Task: estimate the hybrid DFT (HSE06) result for Pt2CuAl3 (#123).
Answer: theoretical E_g 0.0 eV

Q: What does hybrid DFT (HSE06) give for SnGeO4 (#14)?
A: The avg. distance from Sn to its 6 NNs is 2.081 Å and the avg. distance from Ge to its 6 NNs is 1.917 Å.

Q: What does hybrid DFT (HSE06) give for LaAg3Zn2 (#191) (at the lattice parameters of LaPt3Zn2)?
A: The D(E) averaged from about 0.2 eV below to about 0.2 eV above E_F is 0.483 states/eV per atom.

Q: What does DFT (r2SCAN) give for BeGePAs (#9)?
A: The electron band mass is 0.33 m0.

Q: What does DFT (PBEsol) give for Ta3Ru (P4/mmm) (remark: without LO-TO splitting)?
A: The top zone-centre optical mode is 200 1/cm.

Q: What does HSE06+BSE give for LiLu2NbO6 (R3) (remark: doubtful)?
A: The exciton binding energy (lowest direct state) is 1.149 eV, the optical gap (lowest bright exciton) is 4.633 eV and the refractive index n at 589 nm with electron-hole interaction is 2.123.

Q: What does rigid-ion Morse (force field) give for magnesium orthosilicate (#164) (ε_[1-100] = +2.4%, uniaxial)?
A: The strain energy per atom is 1.768 meV per atom and the uniaxial tensile stress (negative in compression) is 2.096 GPa.

Task: estimate the PET-OMat-S (machine-learned potential) result for AgCuCdSnS4 (#82).
Answer: bulk elastic modulus 56 GPa

Q: What does DFT (PBEsol) give for Sc2AlSi2 (#71) (remark: without LO-TO splitting)?
A: The top zone-centre optical mode is 433 1/cm.

Task: estimate the DFT (PBEsol) result for Y4Rh4Pb3Si (#107).
Answer: mean atomic volume 21 Å^3/atom

Q: What does DFT (PBEsol) give for BeMg3S2Te2 (R3m)?
A: The ΔE_f is -1.0 eV per atom.

Task: estimate the DFT (r2SCAN) result for AuPd5As (#123).
Answer: mean atomic volume 16 Å^3/atom

Q: What does r2SCAN+D3(BJ)+SOC give for Mg5S3SeTe (#44) (+4.5% [100]/[010] shear strain)?
A: The theoretical E_g^dir is 2.326 eV.

Q: What does vdW-DF2 give for MgGa2Se3Te (#1) (ε_[010] = +0.75%, uniaxial)?
A: The mean atomic volume is 30 Å^3/atom.

Task: estimate the rigid-ion Morse (force field) result for Sc2GeO5 (#36) (remark: doubtful: the cell is unstable against strain in DFT).
Answer: G_H 75.87 GPa, Young's modulus (Voigt–Reuss–Hill average) 196.8 GPa, Hill-averaged Poisson ratio 0.297, longitudinal sound speed in the polycrystalline material 7.947 km s⁻¹, S-wave velocity of the polycrystalline material 4.269 km s⁻¹ and Debye temperature (elastic) 618.3 K

Q: What does HSE06+BSE give for Zn3WN4 (I-42m)?
A: The refractive index n at 589 nm with electron-hole interaction is 2.696.

Task: estimate the PET-OMat-S (machine-learned potential) result for lanthanum sesquisulfide (#167).
Answer: orientation-averaged phonon thermal conductivity at room temperature 3.032 W/(m·K), κ_lat ⊥ c at room temperature 2.986 W/(m·K), c-axis κ_lat at room temperature 3.125 W/(m·K) and direction-averaged lattice contribution to the thermal conductivity at room temperature with every element isotopically pure 3.035 W/(m·K)
Experimentally, La2S3 (phase not stated) has a thermal conductivity of 2.3 W/(m K) (293 K). Experimentally, La2S3 (γ, Th3P4-defect structure, I-43d) has a thermal conductivity of 2.3 W/(m K).

Q: What does PET-OMAD-S (machine-learned potential) give for α-cadmium sulphate (#31) (at 4 GPa)?
A: The bulk elastic modulus is 91 GPa.

Q: What does DFT (PBEsol) give for BaMnSnSb (#63)?
A: The bulk elastic modulus is 50 GPa.

Task: estimate the hybrid DFT (HSE06) result for MgTiCu2 (#225).
Answer: theoretical E_g 0.0 eV

Task: estimate the DFT-LDA result for ZrTiN2 (R-3m).
Answer: ΔE_f -2.1 eV per atom

Q: What does DFT (r2SCAN) give for Cd5ZnSe4Te2 (P3m1)?
A: The mean atomic volume is 30 Å^3/atom.

Q: What does hybrid DFT (HSE06) give for Zn2VO4 (C2/m)?
A: The highest spin moment of any atom is 0.877 Bohr magnetons.

Q: What does hybrid DFT (HSE06) give for Ti2AlN (#194) ((0001)-plane biaxial strain: +0.5%)?
A: The D(E) averaged from about 0.2 eV below to about 0.2 eV above E_F is 0.355 states/eV per atom, the strain energy per atom is 0.674 meV per atom and the ⟨σ_∥⟩ (tension positive) is 1.756 GPa.

Q: What does PET-OMAD-S (machine-learned potential) give for CuAsN2 (#122)?
A: The elastic tensor component C44 is 80.83 GPa, the Hill-averaged Poisson ratio is 0.326, the longitudinal sound speed in the polycrystalline material is 6.306 km s⁻¹, the S-wave velocity of the polycrystalline material is 3.203 km s⁻¹ and the Debye temperature (elastic) is 478.0 K.

Q: What does hybrid DFT (HSE06) give for Sn3Pb3Si2 (#156) ((0001)-plane biaxial strain: +1%)?
A: The theoretical E_g is 0.0 eV.

Task: estimate the SCAN+rVV10 result for Cs2BaMnBr6 (#164).
Answer: net magnetic moment μ 0.5 μ_B/atom

Q: What does DFT (PBEsol) give for copper (#225)?
A: The dimensionless electron–phonon coupling λ_el-ph is 0.120 and the electron mean free path (EMFP) at room temperature is 40.94 nm.
In experiments on Cu (Fm-3m), the electron–phonon coupling constant is 0.13 (average over Fermi surface).

Q: What does DFT (r2SCAN) give for Zr8AlIn (#83)?
A: The mass per unit volume is 6.508 g/cm3, the average nearest-neighbor distance ⟨d_NN⟩ is 3.060 Å, the lattice constant a is 7.252 Å, the unit-cell edge length c is 4.229 Å, the avg. distance from Al to its 12 NNs is 3.073 Å and the avg. distance from In to its 12 NNs is 3.229 Å.

Task: estimate the DFT (r2SCAN) result for CsCdTlCl6 (#149) ((0001)-plane biaxial strain: -0.75%).
Answer: minimum optical phonon frequency ω_min at the Γ point (imaginary modes negative) 44.17 1/cm, mean clamped-ion dielectric constant 2.760 and zero-frequency electronic refractive index (directional average) 1.661

Task: estimate the DFT (PBEsol) result for Cu5In (#12) ((001)-plane biaxial strain: -3%) (remark: doubtful: two programs disagree under PBEsol).
Answer: strain energy per atom 20.38 meV per atom

Task: estimate the GAM result for RbZnAs (#194).
Answer: G_H 18.34 GPa, Young's modulus (Voigt–Reuss–Hill average) 44.29 GPa, elastic tensor component C11 70.59 GPa, elastic tensor component C12 16.94 GPa, elastic tensor component C13 6.16 GPa and elastic tensor component C33 39.55 GPa